Calculated properties

bare monoclinic HfO2(001), surface Hf atom (bonded to 4 O, and to F of the adsorbate; 0.9 Å below the adsorbate-free surface's top heavy atom) beside intact adsorbed BF3, coverage 0.95 per nm² by r²SCAN on r²SCAN+rVV10 geometries (remark: the surface is metastable, as it has a lower form; partly dissociated, with a bond stretched by over 18%; at best metastable, as a reacted form is lower; a bond of the surface opens) → initial-state Bader charge of Hf (no core hole) 2.57 e, Hf Bader charge (core-hole state, incl. hole charge) 2.74 e
alpha-aluminum(III) oxide in R-3c, Al-site Hf next to Al-site La, charge +1, atom: Hf with 6 O at 2.01 to 2.07 Å, part of the defect by r²SCAN → ground-state partial charge on hafnium from Bader analysis 2.61 e
NiSi in Pnma, Hf migration by the vacancy mechanism, on Ni's site, paired with a vacancy of Ni, axes b < a < c by r²SCAN → hafnium Bader net charge in the minimum-energy state 1.54 e, m_Hf, lowest-energy state 0 μ_B, relaxation volume in the lowest-energy state 7.6 Å^3, d_min(Hf-Ni) in the lowest-energy configuration 2.54 Å, d_min(Hf-Si) in the lowest-energy configuration 2.58 Å
cobalt disilicide (CoSi2) in Fm-3m, (111) cleavage through a layer of substitutional Hf on Co sites, fluorite-type, 2.05 Hf/nm² (1 per 4 in-plane primitive cells), charge-neutral cell, cleaved between planes 1.53 Å apart, Si-terminated on both sides, Hf in the bulk before cleavage by r²SCAN → net Bader charge of hafnium 1.29 e, closest Hf-Si contact 2.564 Å, out-of-plane expansion at the sheet 0.18 Å
TiN(111), with a full layer of O in the places of the next N, and H on one O in three, Hf atom (in C8H27HfN4; bonded to 4 N, and to O of the surface) of reacted Hf(NMe2)4 (turned into C8H27HfN4 (with H3 from the slab, on O)), coverage 0.62 per nm² by r²SCAN on r²SCAN+rVV10 geometries (remark: an idealized termination; other products may be lower) → initial-state Bader charge of Hf (no core hole) 2.46 e, Hf Bader charge (core-hole state, incl. hole charge) 2.21 e, core-hole-induced increase in the adsorbate's Bader electron count (overestimates CT) 1.04
interstitial Hf in amorphous ZrB2, relaxed from the largest voids, site-averaged by r²SCAN (remark: a learned potential made the glass) → Bader charge of Hf at the transition state of the easiest hop 1.11 e, VB(Hf) at the TS of the lowest-Ea hop 15.9 Å^3, magnetic moment of Hf at the saddle point of the lowest-barrier hop 0 μ_B, d_min(Hf–X), X = any atom, at the lowest-energy-barrier saddle point 2.29 Å
clean β-Si3N4(10-10) surface, Hf atom (in C6H17HfN3; bonded to 3 N, and to 2 N of the surface) of reacted Hf(NMe2)4 (split into C6H17HfN3 (on N and Si), H (on N) and C2H6N (on Si)), 0.76 nm⁻² coverage by r²SCAN on r²SCAN+rVV10 geometries (remark: other products may be lower; less sure, as electrons probably drifted into a level that the hole pulls down) → Hf Bader charge (core-hole state, incl. hole charge) 2.29 e, core-hole-induced increase in the adsorbate's Bader electron count (overestimates CT) 0.43
wurtzite AlN in P63mc, Be on Al's site next to Hf on Al's site, charge 0, atom: Hf with 5 N at 2.00 to 2.77 Å, part of the defect by r²SCAN → ground-state partial charge on hafnium from Bader analysis 2.24 e
monoclinic ZrO2 in P21/c, Hf on Zr's site next to Ta on Zr's site, charge +1, atom: Hf with 7 O at 2.05 to 2.29 Å, part of the defect by r²SCAN → ground-state partial charge on hafnium from Bader analysis 2.66 e
tantalum diboride (TaB2) in P6/mmm, Ta-site Hf by r²SCAN → net Bader charge of hafnium 1.70 e, μ(Hf) 0 μ_B, Ω_rel 1.9 Å^3, closest Hf-B contact 2.44 Å, closest Hf-Ta contact 3.10 Å
TiN(001)/a-HfO2/TiN(001) MIM structure, Hf atom (bonded to 5 O at 2.01 to 2.43 Å and 2 N at 2.12 to 2.50 Å; bonded to the added N; 2.6 Å into the amorphous HfO2 from the electrode's outer plane) at interstitial N (2.2 Å into the amorphous HfO2 from the electrode's outer plane) in a stack by r²SCAN (remark: one small model of the interface; the stack has a lower, rebuilt form; includes a wider rearrangement of the stack) → ground-state atoms-in-molecules (AIM) charge on Hf 2.62 e, on-site electron population difference, core-hole state minus ground state, in bands within ~1 eV of EF 0.23